When gaseous Ru(NMe2)⁺ (quintet, cation of: (dimethylamido)ruthenium) is calculated with PBE0-D3(BJ)//ωB97X-D3(BJ) (remark: the singlet is spin-contaminated, so the true gap may differ much; a ground state's spin is unsure), the E<sub>el</sub>(S = 0) − E<sub>el</sub>(S = 2) is 0.26 eV.
We ran r2SCAN-D4//ωB97X-D3(BJ) on gaseous RuH2F⁺ (quintet, rearranged, cation of: fluorodihydridoruthenium) (remark: the singlet is spin-contaminated, so the true gap may differ much) and found that its E<sub>el</sub>(S = 0) − E<sub>el</sub>(S = 2) is 0.58 eV.
When gaseous RuOF⁻ (quintet, anion of: fluorooxoruthenium) is calculated with PBE0-D3(BJ)//ωB97X-D3(BJ) (remark: the singlet is spin-contaminated, so the true gap may differ much; a ground state's spin is unsure), the E<sub>el</sub>(S = 0) − E<sub>el</sub>(S = 2) is 0.18 eV.
When gaseous NbMe2⁻ (quintet, anion of: dimethylniobium) is calculated with PBE0-D3(BJ)//ωB97X-D3(BJ) (remark: the singlet is spin-contaminated, so the true gap may differ much; a ground state's spin is unsure), the E<sub>el</sub>(S = 0) − E<sub>el</sub>(S = 2) is 0.53 eV.
When gaseous WCl(NH2) (name: amidochlorotungsten) is calculated with B2GP-PLYP-D3(BJ)//ωB97X-D3(BJ) (remark: the singlet is spin-contaminated, so the true gap may differ much; a ground state's spin is unsure), the E<sub>el</sub>(S = 0) − E<sub>el</sub>(S = 2) is 0.48 eV.
We ran B2GP-PLYP-D3(BJ)//ωB97X-D3(BJ) on gaseous Co(acac)2⁺ (quintet, cation of: bis(acetylacetonato)cobalt) and found that its E<sub>el</sub>(S = 0) − E<sub>el</sub>(S = 2) is 0.48 eV.
When gaseous IrCl2⁺ (quintet, cation of: iridium dichloride) is calculated with r2SCAN-D4//ωB97X-D3(BJ) (remark: the singlet is spin-contaminated, so the true gap may differ much), the E<sub>el</sub>(S = 0) − E<sub>el</sub>(S = 2) is 0.43 eV.
We ran B2GP-PLYP-D3(BJ)//ωB97X-D3(BJ) on gaseous Nb(SH)2⁻ (quintet, anion of: bis(sulfanyl)niobium) (remark: the singlet is spin-contaminated, so the true gap may differ much; a ground state's spin is unsure) and found that its E<sub>el</sub>(S = 0) − E<sub>el</sub>(S = 2) is 0.30 eV.
We ran ωB97M-V//ωB97X-D3(BJ) on gaseous ReH3 (name: rhenium trihydride) (remark: the singlet is spin-contaminated, so the true gap may differ much; a ground state's spin is unsure) and found that its E<sub>el</sub>(S = 0) − E<sub>el</sub>(S = 2) is 0.46 eV.
When gaseous RuF3(NH2) (name: amidotrifluororuthenium) is calculated with r2SCAN-D4//ωB97X-D3(BJ) (remark: a ground state's spin is unsure), the E<sub>el</sub>(S = 0) − E<sub>el</sub>(S = 2) is 0.45 eV and the electronic energy of the triplet state with respect to the quintet state is 0.19 eV.
We ran ωB97M-V//ωB97X-D3(BJ) on gaseous RuF3(OH) (name: trifluoro(hydroxo)ruthenium) (remark: a ground state's spin is unsure) and found that its E<sub>el</sub>(S = 0) − E<sub>el</sub>(S = 2) is 0.11 eV and its electronic energy of the triplet state with respect to the quintet state is 0.22 eV.
We ran ωB97M-V//ωB97X-D3(BJ) on gaseous RuOBr⁻ (quintet, anion of: bromooxoruthenium) (remark: the singlet is spin-contaminated, so the true gap may differ much) and found that its E<sub>el</sub>(S = 0) − E<sub>el</sub>(S = 2) is 0.39 eV.
When gaseous IrBr2⁺ (quintet, cation of: iridium dibromide) is calculated with PBE0-D3(BJ)//ωB97X-D3(BJ) (remark: the singlet is spin-contaminated, so the true gap may differ much; a ground state's spin is unsure), the E<sub>el</sub>(S = 0) − E<sub>el</sub>(S = 2) is 0.40 eV.
When gaseous NbBr2⁻ (quintet, anion of: niobium dibromide) is calculated with r2SCAN-D4//ωB97X-D3(BJ) (remark: the singlet is spin-contaminated, so the true gap may differ much; a ground state's spin is unsure), the E<sub>el</sub>(S = 0) − E<sub>el</sub>(S = 2) is 0.60 eV.
We ran ωB97M-V//ωB97X-D3(BJ) on gaseous RhCl2⁺ (quintet, cation of: rhodium dichloride) (remark: the singlet is spin-contaminated, so the true gap may differ much; a ground state's spin is unsure) and found that its E<sub>el</sub>(S = 0) − E<sub>el</sub>(S = 2) is 0.18 eV.
When gaseous RuI3⁺ (quintet, cation of: ruthenium triiodide) is calculated with ωB97M-V//ωB97X-D3(BJ) (remark: the singlet is spin-contaminated, so the true gap may differ much; a ground state's spin is unsure), the E<sub>el</sub>(S = 0) − E<sub>el</sub>(S = 2) is 0.20 eV.
When gaseous FeF(CO)4⁺ (quintet, cation of: tetracarbonylfluoroiron) is calculated with PBE0-D3(BJ)//ωB97X-D3(BJ) (remark: a ground state's spin is unsure), the E<sub>el</sub>(S = 0) − E<sub>el</sub>(S = 2) is 0.13 eV and the electronic energy of the triplet state with respect to the quintet state is 0.29 eV.
We ran B2GP-PLYP-D3(BJ)//ωB97X-D3(BJ) on gaseous W(NO)⁺ (quintet, cation of: nitrosyltungsten) (remark: the singlet is spin-contaminated, so the true gap may differ much; a ground state's spin is unsure; spin-contaminated) and found that its E<sub>el</sub>(S = 0) − E<sub>el</sub>(S = 2) is -0.27 eV.